Task: estimate the DFT (PBEsol) result for ordered Ge1.5Si1.5C [Pmm2] (pressure: 6 GPa).
Answer: DOS within ~0.2 eV of EF 0.087 states/eV per atom

Q: What does r2SCAN meta-GGA give for MgCu2VTe4 [I-42m]?
A: The DOS within ~0.2 eV of EF is 0.512 states/eV per atom, the spin polarization near EF is 73.01 % and the largest local spin magnetic moment μ_spin is 1.783 μB.

Task: estimate the v2-sregTM result for MgMoAu2 [P4/mmm] (fixed MgMoIr2 cell).
Answer: DOS within ~0.2 eV of EF 0.420 states/eV per atom and Fermi velocity averaged over the Fermi surface 5.754 10⁵ m/s

Task: estimate the r2SCAN meta-GGA result for Ti2W2C3 [C2/m].
Answer: DOS within ~0.2 eV of EF 0.331 states/eV per atom

Q: What does r2SCAN+SOC give for AgAu5Sn2 [I4/mmm]?
A: The DOS within ~0.2 eV of EF is 0.340 states/eV per atom.

Task: estimate the DFT-LDA result for TaPt2SSe5 [P3m1] (-0.8% biaxial strain in the (0001) plane).
Answer: DOS within ~0.2 eV of EF 0.266 states/eV per atom

Q: What does rMS-RPBEl give for PdNi2Al [P4/mmm]?
A: The DOS within ~0.2 eV of EF is 0.581 states/eV per atom, the Fermi velocity averaged over the Fermi surface is 3.224 10⁵ m/s, the spin polarization near EF is -63.59 % and the largest local spin magnetic moment μ_spin is 0.436 μB.

Task: estimate the HSE06 hybrid DFT result for CaZrP2 [R-3m].
Answer: DOS within ~0.2 eV of EF 0.087 states/eV per atom